DFT results

GGA-PBEsol run on ZnHgTe2 in P-4m2 finished: modulus of rigidity (Hill average) = 16.77 GPa, E_VRH = 44.81 GPa, mixing energy relative to HgTe and ZnTe in the F-43m structure = 12.77 meV atom⁻¹, isotropic Poisson ratio (VRH) = 0.336, speed of sound (longitudinal, polycrystalline) = 3.129 km/s, transverse elastic wave velocity in the polycrystal = 1.554 km/s
HSE run on AlInCdO4 in Imma finished: calculated VBM–CBM gap = 3.0 eV
GGA-PBEsol run on LiNbO3-type lithium tantalate, substitutional Ti on the Ta site (TiTa), sublattice concentration 1/8 (remark: doubtful) finished: total spin magnetic moment of the cell = 0.999 μ_B, largest single-site spin moment (m_max) = 0.109 μ_B
GW (G₀W₀@PBEsol) run on Ga4Al2As3P3 in P1 finished: calculated VBM–CBM gap = 2.0 eV
GGA-PBE run on Mg4Zn3O7 in R-3m, Al substituting for Zn (site 2 of 2), 16.7% Al finished: avg. dopant–NN distance (6 neighbors) = 1.983 Å, volume change per atom = 1.938 %
GGA-PBE run on Al2AsSb in R3m, neutral antisite As on the Sb sublattice (AsSb), calculated in a cell of 28 atoms finished: mean outward displacement of first-shell atoms from the defect site = -0.146 Å, displacement d_max of the most displaced host atom = 0.148 Å
PET-OMAD-S (machine-learned potential) run on RbCsF2 in R-3m finished: cell volume per atom = 24 Å³ per atom
HSEsol run on magnesium metavanadate in C2/m, (0 1 0) slab, 3.5 Å thick film finished: VBM depth below vacuum = 8.6 eV